At the HISS+SOC level, Hg₂MgSTe₂ (Cm) shows a computed smallest valence-to-conduction band gap at the same k-point of 1.012 eV.

According to B1WC, K₂PtAs₂ (Cmcm) (on the lattice of K2PtP2) has a computed smallest valence-to-conduction band gap at the same k-point of 1.301 eV.